Q: What does hybrid DFT (HSE06) give for an In-on-Ga substitution adjacent to a Mn-on-Ga substitution (InGa–MnGa) in alpha-GaN (charge +1, spin 3/2, about C1 symmetry, nucleus: Ga with 4 N at 1.93 to 1.99 Å, 3.21 Å from the atom with the most spin)?
A: The quadrupole coupling eQVzz/h of ⁶⁹Ga is 13.3 MHz, the field-gradient asymmetry η is 0.52, the net spin on the atom (in its Voronoi cell) is 0.011 electrons, the net s spin on the atom (in its PAW sphere) is 0.004 electrons and the net p spin on the atom (in its PAW sphere) is 0.009 electrons.

Q: What does hybrid DFT (HSE06) give for a Pb-on-Ga substitution (PbGa) in beta-Ga2O3 (charge 0, spin 1/2, on the Ga site with 6 O at a mean 2.00 Å, about Cs symmetry, nucleus: Ga with 4 O at 1.81 to 1.85 Å, 3.44 Å from the atom with the most spin, mean of 2 alike) (remark: this charge is never the stable one)?
A: The quadrupole coupling eQVzz/h of ⁶⁹Ga is 22.8 MHz, the field-gradient asymmetry η is 0.75, the net spin on the atom (in its Voronoi cell) is 0.004 electrons, the net s spin on the atom (in its PAW sphere) is 0.001 electrons, the net p spin on the atom (in its PAW sphere) is 0.001 electrons and the net d spin on the atom (in its PAW sphere) is 0.001 electrons.